Calculated properties

formula  system  functional  remark  harmonic-limit adsorption entropy at 250 °C, 1 bar [J/(mol K)]
amorphous HfO2 (6.7 OH nm⁻²) after the ligand exchange O-H* + RuCp2 → O-Ru(C5H5)* + CpH  H2 adsorbed, slab cell with a surface area of 1.19 nm²  r2SCAN+rVV10  one patch of a glass that a learned potential made; the reference surface relaxed to a lower form  -123